## monoclinic Sn<sub>2</sub>CdSeTe<sub>2</sub> in P2<sub>1</sub>/m
PBE results
⟨d⟩ from the Cd site to its 6 NNs: 3.011 Å

## monoclinic CdMnTe<sub>2</sub> in C2/m
PBE results
⟨d⟩ from the Cd site to its 6 NNs: 3.077 Å

## monoclinic Mg<sub>3</sub>CdO<sub>4</sub> in C2/m
PBEsol results
⟨d⟩ from the Cd site to its 6 NNs: 2.290 Å

## Cd7SSe3Te3 in Cm
r2SCAN results
⟨d⟩ from the Cd site to its 6 NNs: 2.933 Å

## Cd2SSe in C2/m
PBEsol results
⟨d⟩ from the Cd site to its 6 NNs: 2.759 Å

## monoclinic Cd<sub>6</sub>Sn<sub>2</sub>Se<sub>7</sub>Te in Pm
PBEsol results
⟨d⟩ from the Cd site to its 6 NNs: 2.863 Å

## monoclinic Cd<sub>5</sub>ZnO<sub>6</sub> in P2/m
r2SCAN results
⟨d⟩ from the Cd site to its 6 NNs: 2.351 Å

## monoclinic CuCdS<sub>2</sub> in C2/m
PBEsol results
⟨d⟩ from the Cd site to its 6 NNs: 2.714 Å

## rhombohedral CsCdF3 in R3c, same cell size and shape as CsPbF3
PBEsol results
⟨d⟩ from the Cd site to its 6 NNs: 2.391 Å

## monoclinic NaCdBO<sub>3</sub> in C2/c
r2SCAN results
⟨d⟩ from the Cd site to its 6 NNs: 2.300 Å